Computed values

alpha-quartz SiO2 (space group P3221), interstitial O, net spin 1 μB at charge -1 and 0 μB at charge -2, in a metastable form at charge -2; DD-r²SCAN; ε(2−/−) − Ev: 6.30 eV; Ec − ε(2−/−): 4.29 eV
elementary step RuH(PF2)(PF3)* + * → RuH(PF3)* + PF2* on Ru(0001); rev-vdW-DF2 (remark: this method puts whole depositions too far uphill; a bond is so stretched that an adsorbate may be little more than its pieces; a ligand is bound by another atom than usual); ΔrE for separately adsorbed species: -0.09 eV
V8C7 (space group P4332); rev-vdW-DF2; average volume per atom: 9.5 Å3/atom
the reaction CHCHCHCHCH* + O* → CHCHCHCHC* + OH* on W(110); optB88-vdW//rev-vdW-DF2 (remark: not checked against measurements); ΔrE for separately adsorbed species: 0.64 eV
tetragonal (P42/nmc) ZrO2 with N on 3.12% of the anion sites and H on 3.12% of the anion sites, fully relaxed Zr32O60N2H2 supercell; DFT (PBEsol) (remark: not checked against measurements); orientationally averaged ε∞: 5.80
breakdown of Al(CH3)3Cl already adsorbed on Al/Sc-terminated Al3Sc(111) into Al(CH3)2Cl* and CH3*; harmonic transition-state theory on r²SCAN+rVV10//rev-vdW-DF2 (remark: the same calculation in rev-vdW-DF2 missed its lab check on barriers; an adsorbate has partly split); log10(kf/s⁻¹) at 200 °C: 6.7; log10(kf/s⁻¹) at 300 °C: 7.6; log10(kf/s⁻¹) at 400 °C: 8.2
In3AlAs4 (space group P-43m), interstitial Cu, an ordered alloy, with the pure elements as reservoirs; HSE06 hybrid DFT (remark: a lower state may be missing; not checked against measurements); defect formation energy E^f for a mid-gap Fermi level: 0.66 eV; favored charge state for the Fermi level at the gap center: 1 e; defect formation energy of the +1 charge state for EF at the valence band edge: 0.14 eV
decomposition of adsorbed Ta((CH3)3CNH2)(NH) to adsorbed Ta(NH) and (CH3)3CNH2 on the nitrogen-terminated (10-11) surface of ε-TaN; RPBE//rev-vdW-DF2 (remark: this method puts whole depositions too far uphill); ΔrE for separately adsorbed species: -0.17 eV
thermal ALD cycle [RhCl(PF3)2]2/purge/Al(CH3)3/purge for Rh growth on Rh(111), doses: 10 Pa for 2 s then 100 Pa for 10 s, with 5 s purges; a mean-field microkinetic model on optB88-vdW//rev-vdW-DF2 (worse than guessing on published processes) (remark: this model missed its lab check; no growth of Rh, with solid C favoured; that may be false, as this functional puts deposition too far uphill); net Rh gain per ALD cycle at a substrate temperature of 100 °C: 0.00 atoms/nm²; net Rh gain per ALD cycle at a substrate temperature of 200 °C: 0.00 atoms/nm²; net Rh gain per ALD cycle at a substrate temperature of 300 °C: 0.00 atoms/nm²; net Rh gain per ALD cycle at a substrate temperature of 400 °C: 0.00 atoms/nm²
underdense amorphous InGaZnO4 of density 5.53 g/cm³, Ga atom (bonded to 4 O; 3.81 Å from the defect) at an O vacancy (charge 0; the missing O was bonded to 1 In, 1 Ga and 1 Zn; nearest metals Zn at 1.4 Å, Ga at 1.7 Å, In at 1.9 Å, Zn at 2.8 Å and Zn at 3.4 Å); LAK on r²SCAN geometries (remark: such values missed their lab check; a learned potential made the glass); NQCC C_Q for Ga-71: 19.4 MHz
polar Pca2₁ HfO2 containing Mg on 6.25% of cation sites together with compensating O-site vacancies on 3.12% of O sites, ε_biax = 0%, (001) film, one Hf30Mg2O62 SQS, monodomain, axes: 1 long, 3 along P (P = 0 in fluorite); r²SCAN+rVV10 (remark: not checked against measurements); effective d33 of a film clamped by its substrate, along the film normal: -2.04 pm/V
gas-phase reaction Li(dmp) → Li + dmp, dmp: 3-dimethylaminopropyl; a collision-limit estimate on CCSD(T)//PBE0-D3(BJ) (remark: not checked against measurements); maximum possible log10 k∞ at 200 °C, k∞ in s⁻¹: -9.6; maximum possible log10 k∞ at 300 °C, k∞ in s⁻¹: -4.9; maximum possible log10 k∞ at 400 °C, k∞ in s⁻¹: -1.7
bare Mo(110), reaction Mo(CO)6 → Mo(CO)5* + CO* at a full inhibitor layer of hexanethiol (bound by HexSH → C6H13* + S* + ½ H2; 2.6 per nm²), 1.54 nm² cell; optB88-vdW//r²SCAN+rVV10 (remark: not checked against measurements; other bonds change too; the inhibitors move aside, over an unknown barrier; the top may be a constrained point on the way into the layer); energy of the transition state with respect to the separated reactants: 0.15 eV; change in transition-state energy on inhibition, inhibited minus uninhibited, most favourable site on each surface: 4.47 eV
Si52N56H16 supercell representing Si-rich amorphous SiN:H with 13 at% H, reaction Si-H + HF → Si-F + H2 of one molecule with one Si-H bond, lowest obtained in a survey of bonds of the same type; r²SCAN+rVV10 (remark: barely checked against measurements; the glass is a bond-switching model; probably about 0.2 eV too low, to judge by coupled cluster on molecules); transition state energy ETS (referenced to the free gas and pristine glass): 0.48 eV
rhombohedral BaTiO3, substitutional B impurity at the O site; DD-RSH-CAM (remark: a further charge may be stable); highest thermodynamically stable charge state: 5 e
amorphous In-Zn oxide (In:Zn = 1:1), In atom (bonded to 5 O; to 6 O without the defect; 2.18 Å from the defect) at an O vacancy (charge 0; the missing O was bonded to 3 In and 1 Zn; nearest metals Zn at 1.9 Å, In at 2.1 Å, In at 2.2 Å, In at 2.7 Å and Zn at 3.3 Å); LAK on r²SCAN geometries (remark: such values missed their lab check, which had only other elements; a learned potential made the glass; the structure isn't a minimum in HSE06; it may ionize in a larger cell); quadrupole coupling constant C_Q of ¹¹⁵In: -185 MHz
alpha-Al2O3 (space group R-3c), substitutional Co impurity at the Al site, neutral, defect concentration 1 × 10²⁰ cm⁻³; PBEsol (partly with r²SCAN force constants) + T-matrix and Boltzmann transport (remark: the same calculation in r2SCAN missed its lab check); average inverse relaxation time for phonon-defect scattering at 2 THz: 0.19 ns⁻¹; average inverse relaxation time for phonon-defect scattering at 3 THz: 1.1 ns⁻¹; average inverse relaxation time for phonon-defect scattering at 4 THz: 3.8 ns⁻¹; average inverse relaxation time for phonon-defect scattering at 6 THz: 26 ns⁻¹; average inverse relaxation time for phonon-defect scattering at 8 THz: 33 ns⁻¹; average inverse relaxation time for phonon-defect scattering at 12 THz: 57 ns⁻¹
polar Pca2₁ ZrO2 containing Sr on 3.12% of cation sites together with compensating O-site vacancies on 1.56% of O sites, zero stress, single Zr31SrO63 SQS, homogeneous polarization switching via the tetragonal phase; r²SCAN+rVV10 (remark: this method missed its lab check; real films switch at far lower fields); ideal coercive field from the steepest point of the switching energy profile, forward: 8.3 MV/cm; Ec (intrinsic, max. path slope, backward): 4.5 MV/cm
SiCl3OC(CH3)(CHC(CH3)(O))(a) fragmentation to acac(a) + SiCl3(a) on (111)-oriented NiSi2 with a terminating layer of Si, acac: acetylacetonate; harmonic transition-state theory on RPBE//rev-vdW-DF2 (remark: only an estimate, as no saddle converged); log10 of the reverse rate constant in s⁻¹ at 300 °C, per site at unit coverages: -4.4; log10 of the probability of reaction per surface impingement from the gas at 300 °C: -18.0
4H-SiC (space group P63mc), H interstitial defect next to a Si monovacancy, 4H polytype, charge -2, spin 1/2, on the quasi-cubic site of Si, about C1 symmetry, nucleus: Si with 4 C at 1.84 to 1.90 Å, 1.84 Å from the atom with the most spin; HSE06 hybrid DFT (remark: the isotropic part lacks core polarization); isotropic hyperfine constant a(²⁹Si): 31.2 MHz; axial component b of the ²⁹Si hyperfine tensor (A∥ = a + 2b): 1.23 MHz
gas-phase dissociative ionization e⁻ + ZnMe(O2CH) → ZnMe⁺ + O2CH + 2 e⁻; CCSD(T)//ωB97X-D3(BJ) (remark: not checked against measurements); thermochemical threshold at 0 K: 12.16 eV
the gas-phase dissociative electron attachment e⁻ + MoO2Cl(OiPr) → MoO2Cl⁻ + OiPr; PBE0-D3(BJ)//ωB97X-D3(BJ) (remark: not checked against measurements; a ground state's spin is unsure); thermochemical threshold at 0 K: 1.74 eV
m-ZrO2, substitutional Rh impurity at the Zr site, total magnetic moment 0 μB for q = -1 and 1 μB for q = -2; HISS (remark: one charge is never the lowest (negative U)); offset ΔQ of the potential energy curve minima for charge states -1 and -2: 2.41 amu^½ Å; maximum displacement of any atom between the q = -1 and q = -2 geometries: 0.29 Å
amorphous gallium zinc oxide with an atomic Ga:Zn ratio of 2:1, O atom (bonded to 2 Ga and 2 Zn; 2.91 Å from the defect) at an O vacancy holding two H (charge 0; as two H on metals; the missing O was bonded to 3 Ga; nearest metals Ga at 1.6 Å, Ga at 2.2 Å, Ga at 3.1 Å, Zn at 3.2 Å and Ga at 3.3 Å); r2SCAN meta-GGA (remark: such values missed their lab check; a learned potential made the glass); ¹⁷O quadrupolar coupling constant C_Q: -2.95 MHz; asymmetry ηQ of the quadrupole coupling tensor: 0.80
a-Si3N4 with an areal density of 4.3 per nm² for NH2 and 4.3 per nm² for NH, reaction [C2H3O2]* + Mo(cht)(CO)3 → [C2H3O2]Mo(cht)(CO)2* + CO (Mo(cht)(CO)3 = tricarbonyl(cycloheptatriene)molybdenum) at a full inhibitor layer of acetic acid (bound by AcOH + NH2* → C2H3O2* + NH3; 4.3 per nm²), 10 Pa gas pressure, 1.16 nm² cell; transition-state theory on rev-vdW-DF2//r²SCAN+rVV10 (remark: not checked against measurements; an unconfirmed saddle; its edge-sharing tetrahedra may be unusually reactive; one patch of a glass that a learned potential made; the slab has a lower form; with estimated vibrations); log10 of the net rate per site in s⁻¹ at 150 °C, for this reaction in the absence of competing ones: -14.5; log10 of the net rate per site in s⁻¹ at 250 °C, for this reaction in the absence of competing ones: -11.9; log10 of the net rate per site in s⁻¹ at 350 °C, for this reaction in the absence of competing ones: -10.2
gaseous neopentane, C atom (bonded to 4 C), isolated molecular species; r²SCAN on r²SCAN+rVV10 geometries; Bader charge on C in the ground state: 0.11 e; Bader charge of C with the core hole (hole charge included): -1.01 e
TiSi2 (space group Fddd), Ge in solid solution, rich limits from the elemental reference phases or the onset of spontaneous vacancy formation, neglecting secondary compound phases; RPBE on r²SCAN geometries (remark: the same calculation in r2SCAN missed its lab check); Ti-rich equilibrium activation enthalpy of diffusion via V_Si, with its most stable site as the zero of energy: 2.00 eV; activation energy for Si-vacancy-mediated diffusion at equilibrium under Si-rich conditions, referenced to the most stable site: 2.77 eV
aminated monoclinic HfO2(001), with 3.8 bridging NH2 and 3.8 bridging OH per nm², recoil ejection of OH from the surface, whole OH group kicked along the outward surface normal, 2 O–Hf bonds to the surface, group's O atom 1.69 Å below the topmost atom, 1.06 nm² cell, 0 K; r²SCAN molecular dynamics (remark: not checked against measurements); residual outward E_trans of escaped OH (est., E_recoil = 8.422 eV): 0.30 eV; residual outward E_trans of escaped OH (est., E_recoil = 9.66 eV): 1.82 eV
Hf(NMe2)4 adsorbed on a free monolayer of h-BN, coverage 0.74 per nm², intact; r²SCAN+rVV10; deformation energy of the substrate: 0.01 eV; adsorbate contribution to the deformation energy: 0.17 eV; adsorbate-surface interaction energy relative to the deformed fragments: -0.82 eV; change in nonlocal dispersion energy on adsorption: -0.57 eV
hydrolytic cleavage of the silicon–oxygen bond of the SiO2 model compound Si(OH)3-OSiH3 by H3O⁺ in aqueous acid, no further explicit waters, etchant at 1 mol/L, associative path; DLPNO-CCSD(T)/CBS//B3LYP-D4 plus ωB97M-V/SMD solvation (remark: this method missed its lab check; with so few waters the separated reactants lie too high, so the etchant seems too reactive); relative Gibbs energy of the pre-reactive complex (25 °C, separated reactants as zero): 5.7 kJ/mol; Gibbs free energy of the first transition state (Si-O bond formation) relative to the separated reactants at 25 °C: 79.7 kJ/mol; Gibbs free energy of the intermediate (adduct) relative to the separated reactants at 25 °C: 54.4 kJ/mol; Gibbs energy at 25 °C of the second transition state, where the silicon–oxygen bond breaks, referenced to infinitely separated reactants: 68.1 kJ/mol; Gibbs energy ΔG of the post-reactive complex relative to the reactants at infinite separation (25 °C): 35.6 kJ/mol
amorphous multicomponent oxide with In, Ga and Zn cations in a mole ratio of 3:1:1, O atom (bonded to 1 In, 1 Ga and 2 Zn; 3.25 Å from the defect) at interstitial H (charge +1; as a hydroxyl; nearest metals In at 2.6 Å, Zn at 2.7 Å, In at 2.7 Å, Ga at 2.7 Å and In at 2.8 Å); r2SCAN meta-GGA (remark: not checked against measurements; a learned potential made the glass; without the cell's charged background, about 0.2 eV higher per unit of positive charge; with the core hole its sign may differ); O 1s binding energy shift in the initial-state approximation, relative to the O mean in the pristine film: 0.03 eV; initial-state chemical shift of the O 1s XPS binding energy from the same atom's defect-free value: 0.02 eV
an isolated pair of neutral Zr and Sn atoms, lowest electronic state found, spin-unrestricted; scalar-relativistic r²SCAN; mean-square total spin ⟨S²⟩ at a distance of 2.2 Å: 2.04; mean-square total spin ⟨S²⟩ at a distance of 2.4 Å: 6.09